Simulation summary

TbGa in Cmcm, No. 63 by DFT (r2SCAN) => stiffness matrix element C44 42.7 GPa, stiffness matrix element C55 73.6 GPa, stiffness matrix element C66 42.2 GPa
SnNSe in P2₁/c, No. 14 by hybrid DFT (HSE06) => calculated minimum direct band gap 1.49 eV, calculated Eg^SOC 1.40 eV, calculated smallest same-k valence-to-conduction gap with SOC 1.43 eV
KVP₂O₇ in P2₁/c, No. 14 by r²SCAN+U => stiffness matrix element C46 1.0 GPa
CaAtBr in C2/m, No. 12 by r²SCAN+rVV10 => calcium electric field gradient (Vzz) 0.47 ×10²¹ V/m², EFG asymmetry parameter η at the Ca site 0.14, abs(CQ) for Ca 0.468 MHz, maximum calcium nuclear quadrupole resonance (NQR) frequency 0.100 MHz, astatine electric field gradient (Vzz) -4.95 ×10²¹ V/m², EFG asymmetry parameter η at the At site 0.88
MgCuAl in Cmcm by DFT (r2SCAN) => volume 16.2 A^3/atom
Ca₂PdP in P2₁/m, No. 11 by DFT (r2SCAN) => phosphorus electric field gradient (Vzz) -2.19 ×10²¹ V/m², EFG asymmetry parameter η at the P site 0.04
ordered NpBr₁.₅Cl₁.₅ in P6̄, No. 174 by r²SCAN+rVV10 shifted to the HSE06 gap => direct absorption onset at α = 1 μm⁻¹ 3.72 eV, calculated absorption onset energy minus bandgap 0.04 eV, direct absorption onset at α = 10 μm⁻¹ 5.39 eV, absorption coefficient at 589 nm from direct transitions 0.00 per μm, ideal solar cell efficiency for a 0.5 μm thick absorber with direct absorption only 0.5 %
Sr4Ce3PuN8 in R-3m by DFT (r2SCAN) => avg. Bader vol. (Sr) 17.6 Å^3, avg. Bader vol. (Ce) 17.1 Å^3, avg. Bader vol. (Pu) 17.5 Å^3, avg. Bader vol. (N) 16.6 Å^3